RPBE ΔSCF on r2SCAN+rVV10 geometries run on bare TiN (100) substrate, surface Ti atom (bonded to 5 N, and to Cl of the adsorbate; 0.1 Å above the adsorbate-free surface's top heavy atom) beside the adsorbed product of the step ZrCl4 → ZrCl3* + Cl*, coverage 0.86 per nm² (remark: its lab check passed, but had no case like this; the product may have lower forms) finished: Ti 2p3/2 core-level shift with respect to the substrate line = 0.47 eV
HSE06 ΔSCF on r2SCAN+rVV10 geometries run on hydroxylated (001) surface of anatase TiO2 with 4.7 terminal OH groups per nm², surface Ti atom (bonded to 4 O, and to O of the adsorbate; 1.6 Å below the adsorbate-free surface's top heavy atom) beside the adsorbed product of the step OH* + HCOOH → O2CH* + H2O, coverage 0.78 per nm² (remark: the real surface's full reconstruction is left out; the product may have lower forms; less sure for a transition metal in a compound) finished: Ti 2p3/2 core-level shift with respect to the substrate line = -0.46 eV